Computed values

wurtzite CdS, space group P6₃mc (No. 186), doped with Br at 1.39% of the S sites (2.8×10^20 cm^-3), periodic array of neutral dopants, at the undoped r2SCAN+rVV10 lattice, no spin-orbit coupling by LAK on r²SCAN geometries (remark: not checked against measurements) -> E_F − E_C (undoped host with the same number of electrons in jellium) 0.625 eV
MgZnO₂:Ce (space group Pmc2₁) with Ce substituting 6.25% of Mg, [Ce_Mg] = 1.3×10²¹ cm⁻³, ordered alloy, periodic array of neutral dopants, at the undoped r2SCAN lattice, no spin-orbit coupling by LAK on r²SCAN geometries (remark: not checked against measurements) -> Fermi energy referenced to the CBM (RBA, dopant-free host, same electron density) 1.084 eV, g(E_F) of the undoped host in the rigid-band model at equal electron concentration 2.3e+21 per eV per cm³
α-Ga₂O₃ (R-3c) with a 6.25% Si fraction on the Ga sublattice (2.6×10²¹ cm⁻³), periodic array of neutral dopants, at the undoped r2SCAN lattice, no spin-orbit coupling by LAK on r²SCAN geometries (remark: not checked against measurements) -> E_F − E_C (undoped host with the same number of electrons in jellium) 1.792 eV
In₂O₃:Cl (Ia-3, [Cl] = 4.8×10²⁰ cm⁻³, 1.04% of O sites), periodic array of neutral dopants, at the undoped r2SCAN lattice, no spin-orbit coupling by TASK on r²SCAN geometries (remark: not checked against measurements) -> E_F − E_C (undoped host with the same number of electrons in jellium) 0.761 eV
MgZnO2 (Pmc21) with Ce on 3.12% of the Mg sites (6.6×10²⁰ cm⁻³), ordered alloy, periodic array of neutral dopants, at the undoped r2SCAN lattice, no spin-orbit coupling by TASK on r²SCAN geometries (remark: not checked against measurements) -> Fermi energy referenced to the CBM (RBA, dopant-free host, same electron density) 0.687 eV, g(E_F) of the undoped host in the rigid-band model at equal electron concentration 1.6e+21 per eV per cm³
Cl-doped 2H-MoS₂ (P63/mmc, 6.25% of S sites substituted, 2.3×10²¹ cm⁻³), bulk layered crystal, periodic array of neutral dopants, at the undoped r2SCAN+rVV10 lattice, site symmetry 3m, no spin-orbit coupling by HSE06 on r²SCAN+rVV10 geometries (remark: not checked against measurements; another form is close in energy, and other methods may prefer it) -> Fermi energy referenced to the CBM (RBA, dopant-free host, same electron density) 0.186 eV, g(E_F) of the undoped host in the rigid-band model at equal electron concentration 1.8e+22 per eV per cm³
c-SrTiO₃:La (Pm-3m) with La_Sr on 6.25% of Sr sites, 1.0×10²¹ cm⁻³, periodic array of neutral dopants, at the undoped r2SCAN lattice, no spin-orbit coupling by TASK on r²SCAN geometries (remark: not checked against measurements; forms that distort the whole host were lower) -> ε_F − ε_c 0.137 eV
anatase TiO2 (I41/amd) with F on 3.12% of the O sites (1.8×10²¹ cm⁻³), periodic array of neutral dopants, at the undoped r2SCAN lattice, no spin-orbit coupling by r²SCAN (remark: not checked against measurements) -> E_F − E_C (undoped host with the same number of electrons in jellium) 0.450 eV